1L TiS3 on a VS2 electrode
functional: r²SCAN+rVV10 with HSE06 band edges
remark: this method failed a lab check: a barrier's change between two contacts, against spectra
electron barrier: 0.830 eV
hole barrier: 0.285 eV

CaMoO4(001) (scheelite type)–Ni(111) interface
functional: r²SCAN+rVV10 with HSE06 band edges
electron barrier: 0.677 eV

hexagonal MnSb(10-10) on top of tetragonal Ba2CaWO6(112)
functional: r²SCAN+rVV10 with HSE06 band edges
remark: this method failed a lab check: a barrier's change between two metals on one substrate
electron barrier: 0.329 eV
hole barrier: 3.92 eV

tetragonal YSi2(001) on top of hexagonal MoS2(0001)
functional: r²SCAN+rVV10 with HSE06 band edges
remark: this method failed a lab check: a barrier's change between two metals on one substrate
electron barrier: 0.394 eV
hole barrier: 1.05 eV

fcc Cu(110) on top of tetragonal Bi2O2Se(112)
functional: r²SCAN+rVV10 with HSE06 band edges
remark: this method failed a lab check: a barrier's change between two metals on one substrate
electron barrier: -0.425 eV
hole barrier: 1.37 eV

Sr2TiO4(001) (K2NiF4 type)–NiAl(110) interface
functional: r²SCAN+rVV10 with HSE06 band edges
electron barrier: 0.0705 eV

cubic LaRu2(100) on top of tetragonal BaMoO4(001)
functional: r²SCAN+rVV10 with HSE06 band edges
remark: this method failed a lab check: a barrier's change between two metals on one substrate
electron barrier: 1.31 eV
hole barrier: 4.21 eV

H-phase Ti2AlN(0001) on top of cubic AlAs(111)A
functional: r²SCAN+rVV10 with HSE06 band edges
remark: this method failed a lab check: a barrier's change between two metals on one substrate
electron barrier: 0.767 eV
hole barrier: 1.21 eV

3C-Ag(111) on top of tetragonal Ag2BaGeS4(110), coincidence cell 3
functional: r²SCAN+rVV10 with HSE06 band edges
remark: this method failed a lab check: a barrier's change between two metals on one substrate
electron barrier: 0.947 eV
hole barrier: 0.680 eV

L12 VRh3(110) on top of tetragonal CuAlS2(110)
functional: r²SCAN+rVV10 with HSE06 band edges
remark: this method failed a lab check: a barrier's change between two metals on one substrate
electron barrier: 1.71 eV
hole barrier: 1.42 eV

hexagonal TaSi2(10-10) on top of orthorhombic Ag2SiO3(010)
functional: r²SCAN+rVV10 with HSE06 band edges
remark: this method failed a lab check: a barrier's change between two metals on one substrate
electron barrier: 0.642 eV
hole barrier: 1.38 eV

face-centered cubic Au(100) on top of PbFCl-type LaSF(001), coincidence cell 2
functional: r²SCAN+rVV10 with HSE06 band edges
remark: this method failed a lab check: a barrier's change between two metals on one substrate
electron barrier: 0.0555 eV
hole barrier: 2.30 eV

Er3Si5/InGaAs2(001)
functional: r²SCAN with HSE06 band edges
remark: this method failed a lab check: a barrier's change between two contacts on one III–V crystal; this method failed a lab check: a barrier's change between two nitrides or other such compounds on Si or Ge; 4f levels left out
electron barrier: -0.355 eV
hole barrier: 0.874 eV

1L phosphorene on a Pt(100) electrode
functional: r²SCAN+rVV10 with HSE06 band edges
remark: the sheet didn't stay whole; this method failed a lab check: a barrier's change between two contacts, against spectra
electron barrier: 0.301 eV
hole barrier: 1.22 eV

BeO(10−10) (wurtzite type)–Al3Sc(111) interface
functional: r²SCAN+rVV10 with HSE06 band edges
electron barrier: 4.70 eV

face-centered cubic Pt(100) on top of tetragonal ZnP2(001)
functional: r²SCAN+rVV10 with HSE06 band edges
remark: this method failed a lab check: a barrier's change between two metals on one substrate
electron barrier: 0.956 eV
hole barrier: 1.17 eV